DFT results

compound	symmetry	system	observed	functional	remark	result
SrZnPF	P4/nmm, tetragonal	F on the P site	-	r2SCAN with HSE06 band edges	further charges may be stable	charge-state transition level (+2/0) referenced to the VBM 0.41 eV; charge-state transition level (+2/0) under the CBM 1.30 eV
zinc-blende ZnS	F-43m	Cl on S's site	ZnS (phase not stated): defect level below the conduction band 100 meV (for Cl, donor, anion site), defect level below the conduction band 0.1 eV (for Cl, donor, Cl on S site)	DFT-HSE06	further charges may be stable	charge-state transition level (+1/0) referenced to the VBM 3.33 eV; charge-state transition level (+1/0) under the CBM 0.04 eV
Ca3Ga2P4	C2/c, monoclinic	P vacancy defect, 8f site, fractional coordinates 0.15, 0.09, 0.94	-	r2SCAN with HSE06 band edges	further charges may be stable	charge-state transition level (+1/0) referenced to the VBM 0.73 eV; charge-state transition level (+1/0) under the CBM 0.95 eV; charge-state transition level (0/-1) referenced to the VBM 0.85 eV; charge-state transition level (0/-1) under the CBM 0.83 eV; charge-state transition level (-1/-3) referenced to the VBM 1.61 eV; charge-state transition level (-1/-3) under the CBM 0.07 eV
magnesium dioxide (MgO2)	Pa-3, cubic	Mg vacancy defect	-	r2SCAN with HSE06 band edges	further charges may be stable	charge-state transition level (+1/0) referenced to the VBM 1.08 eV; charge-state transition level (+1/0) under the CBM 5.28 eV; charge-state transition level (0/-1) referenced to the VBM 1.80 eV; charge-state transition level (0/-1) under the CBM 4.55 eV; charge-state transition level (-1/-2) referenced to the VBM 2.47 eV; charge-state transition level (-1/-2) under the CBM 3.89 eV